Calculated properties

When Rb₄CrAsP₂ in I4/m is calculated with r2SCAN+rVV10, the net moment is 0.2 μB/atom.